Computed values

Al7PAs4Sb2 (space group R3m) / DFT (PBEsol) / heat of formation -0.33 eV atom⁻¹
C6H14N4O4Te2 (space group P-1, no. 2) / SevenNet-l3i5+D3(BJ) (machine-learned potential) (remark: doubtful: it relaxed to a cell whose proportions differ from the given one's by over 8%) / heat of formation -0.36 eV atom⁻¹
ZnAg2S2 (space group P21/c, no. 14) / DFT (PBEsol) / heat of formation -0.20 eV atom⁻¹
BeHg3S4 (space group P-43m) / DFT (PBEsol) (remark: doubtful: two programs disagree under PBEsol) / heat of formation -0.36 eV atom⁻¹